{"formula": "BaPbTi3O8", "sg": "Cm", "xc": "HSE06", "mean separation ⟨d⟩ between lead and its 3 closest neighbors [Å]": 2.252, "mean separation ⟨d⟩ between barium and its 3 closest neighbors [Å]": 2.587}
{"formula": "GePb3C3Sn", "sg": "Cm", "xc": "r2SCAN", "mean separation ⟨d⟩ between lead and its 3 closest neighbors [Å]": 2.350}